bare α-Al2O3(0001), intact adsorbed Zr(NMe2)4, coverage 0.73 per nm² by r2SCAN on r2SCAN+rVV10 geometries -> change in the vacuum energy level from the adsorbate-free to the adsorbate-covered surface -0.69 eV
(101) face of alpha-cristobalite SiO2 carrying 4.9 hydroxyls per square nanometre as single silanols, intact adsorbed trimethyl(pyrrolidino)silane, coverage = 0.61/nm2 by r2SCAN on r2SCAN+rVV10 geometries -> change in the vacuum energy level from the adsorbate-free to the adsorbate-covered surface -0.57 eV
Si(100)-(2×1), with one H on each dimer atom, reacted GeCl4 (split into Cl3Ge (on Si) and Cl (on Si)), coverage 0.85 per nm² by r2SCAN on r2SCAN+rVV10 geometries (remark: other products may be lower) -> change in the vacuum energy level from the adsorbate-free to the adsorbate-covered surface 0.81 eV
amorphous HfO2 bearing 6.7 OH groups per square nanometer, intact adsorbed ZrCp(NMe2)3, coverage = 0.84/nm2 by r2SCAN on r2SCAN+rVV10 geometries (remark: one small patch, and a learned potential made the glass; a bond of the surface opens) -> change in the vacuum energy level from the adsorbate-free to the adsorbate-covered surface -0.13 eV